DFT results

formula, system, functional, remark, result
freestanding (011)-oriented nonpolar Pbcn HfO2 thin film with a thickness of 12 cation layers, "indices based on a 4.9 × 5.7 × 5.2 Å unit cell, bare surfaces", r²SCAN+rVV10, not checked against measurements; the k-mesh can miss a band edge, "electron affinity E_vac − EC (bulk EC, avg. of both faces) 2.63 eV"
unsupported 6-cation-layer ZrO2 (010) slab cleaved from the monoclinic P21/c phase, 1 O replaced by 2 Cl apiece on each surface per 27 Å² cell, HSE06 on r²SCAN+rVV10 geometries, not checked against measurements; the k-mesh can miss a band edge, "electron affinity E_vac − EC (bulk EC, avg. of both faces) 4.09 eV"
Pca2_1 Hf0.5Zr0.5O2 (101) slab in vacuum (12 cation layers), "polar axis along c, alternating Hf and Zr planes, 1 OH⁻ adsorbed on the positive surface and 1 H⁺ on the negative surface per 37 Å² cell", r²SCAN+rVV10, not checked against measurements; sensitive to the arrangement of H; the k-mesh can miss a band edge, "EA (bulk band edge, positive polar face) 1.84 eV; electron affinity (EA) based on the bulk conduction band edge, on the face with negative polarisation charge 1.41 eV"